α-cristobalite SiO2(101) with 4.9 single silanols per nm², reaction O-Zr(NMe2)3* + NH3 → O-Zr(NH2)(NMe2)2* + HNMe2 (co-reactant's ligand exchange; following O-H* + Zr(NMe2)4 → O-Zr(NMe2)3* + HNMe2; the grafted Zr is bonded to one O and one OH of the surface), 1.63 nm² cell by rev-vdW-DF2//r²SCAN+rVV10 (remark: r2SCAN+rVV10 missed its lab check on barriers; a barrierless path may exist; a lower path may exist; other bonds change too) -> reverse barrier (from the adsorbed products) 2.17 eV
an As dangling bond (backed by one As, one Ga and one In) near the interface of Al2O3 on As-terminated In0.5Ga0.5As(001), 1.4 Å into the In0.5Ga0.5As from interface 2, the lower As-terminated (001) face of In0.5Ga0.5As against Al2O3, total charge 0, reaction: As-H → bare As + H in a nearby bond by HSE06 hybrid DFT (remark: one path at one site in one model; the bonds that change differ from those named; not checked against measurements) -> reverse barrier 1.50 eV